Task: estimate the r2SCAN meta-GGA result for CuHg2GaTeS3 (space group P1).
Answer: average bond length from S to its 4 closest atoms 2.459 Å

Task: estimate the r2SCAN meta-GGA result for NaYSeTe (space group I2_12_12_1) (-1.6% (001) biaxial strain).
Answer: static dielectric constant ε0 8.4

Task: estimate the PET-OMAD-S (machine-learned potential) result for HgIn2PbCl4 (space group C2/m).
Answer: bulk modulus B 20 GPa

Q: What does Stillinger-Weber (force field) give for ordered Hg0.5Zn0.5Te (space group I-42d) (remark: without LO-TO splitting)?
A: The highest optical phonon frequency at Γ is 263 cm^-1.

Task: estimate the SevenNet-l3i5 (machine-learned potential) result for MgLaCuZn (space group F-43m).
Answer: average volume per atom 21.4 Å³ per atom

Task: estimate the DFT (PBEsol) result for ordered MoSi0.5Ge1.5 (space group C2).
Answer: calculated band gap 0.00 eV

Task: estimate the r2SCAN meta-GGA result for L12 TiPd3 (+1.5% (111) biaxial strain) (remark: without LO-TO splitting).
Answer: highest optical phonon frequency at Γ 211 cm^-1

Q: What does HSE06+D3(BJ) give for MgSnO3 (space group P21/m) (+3% biaxial strain in the (001) plane, other dimensions held)?
A: The calculated band gap is 3.37 eV.
In experiments on MgSnO3 (phase not stated), the optical gap is 3.38 eV (film, direct allowed, spray-deposited from 1:1 Mg:Sn solution, annealed at 500 C, Tauc plot).

Task: estimate the DFT (PBEsol) result for La2PtPdP2 (space group P-6m2) (+2% biaxial strain in (0001), no Poisson relaxation).
Answer: density of states within about 0.2 eV of the Fermi energy 0.306 states/eV per atom, strain energy per atom 15.90 meV per atom and mean biaxial stress (tension positive) 5.922 GPa

Task: estimate the DFT (PBEsol) result for Mn2NiPt9 (space group P-3m1).
Answer: bulk modulus B 254 GPa

Q: What does HSEsol give for Ag2ZnCl4 (space group I-42m)?
A: The calculated band gap is 3.70 eV.

Q: What does r2SCAN meta-GGA give for In2Al5P3As4 (space group R3m)?
A: The formation energy is -0.57 eV/atom.